Calculated properties

- monoclinic HfO2 [P2_1/c, no. 14], H–N defect pair (H_i–N_O), at the O site with 4 Hf neighbors (average distance 2.20 Å), spin moment 1 μB in the -1 charge state and 0 μB in the -2 charge state, with the -1 charge state in a metastable structure: DD-r2SCAN (remark: one charge is never the lowest (negative U); the pair isn't bound at some charges; such values missed their lab check) relaxation energy (charge -1, from the geometry of charge -2) 1.76 eV, Huang Rhys factor (charge -1, from the geometry of charge -2) 51, effective phonon energy (charge -1, along the -1/-2 configuration coordinate) 31 meV, relaxation energy (charge -2, from the geometry of charge -1) 2.09 eV, Huang Rhys factor (charge -2, from the geometry of charge -1) 50, effective phonon energy (charge -2, along the -1/-2 configuration coordinate) 39 meV
- quartz (SiO2) [P3_221, no. 154], interstitial Ir atom (Ir_i), total spin moment of 0 μB in the +3 charge state and 1 μB in the +2 charge state, with a metastable structure in the +2 charge state: DD-r2SCAN (remark: a lower electronic state was found; an unsure charge correction; such values missed their lab check) relaxation energy (charge +3, from the geometry of charge +2) 1.79 eV, Huang Rhys factor (charge +3, from the geometry of charge +2) 78, effective phonon energy (charge +3, along the +3/+2 configuration coordinate) 19 meV, relaxation energy (charge +2, from the geometry of charge +3) 1.85 eV, Huang Rhys factor (charge +2, from the geometry of charge +3) 100, effective phonon energy (charge +2, along the +3/+2 configuration coordinate) 16 meV
- GaN, vacancy–In defect pair (V_N–In_Ga), spin magnetic moments of 0 and 1 μB in charge states +1 and 0, respectively: r²SCAN (remark: one charge would lose its carrier to a band; from an extrapolated curve; such values missed their lab check) relaxation energy (charge 0, from the geometry of charge +1) 0.58 eV, Huang Rhys factor (charge 0, from the geometry of charge +1) 19